Within DFT (r2SCAN), selenium on the sulfur site in RhBiS2 [R-3m] (substituted fraction x = 1/14) is found to have a substitution energy of 0.28 eV. AuInTe2 [P21] was studied in optB88-vdW (remark: doubtful), where its calculated minimum direct energy gap equals 0.488 eV.